DFT results

| formula | symmetry | theory | cohesive energy by diffusion Monte Carlo [eV per atom] |
|---|---|---|---|
| KClF6 | R-3 | diffusion Monte Carlo on cohesion (with LDA's fixed nodes) | 1.93 |